bare Cu(100) surface, ordered monolayer of the sulfonic acid C6H6O3S (R-SO3H → RSO3* + ½ H2, R = phenyl) / BEEF-vdW on rev-vdW-DF2 geometries (remark: this kind of calculation missed its lab check) / surface density that minimises the energy per adsorbed molecule (3.94, 4.51 and 5.26 compared): 3.94 molecules/nm²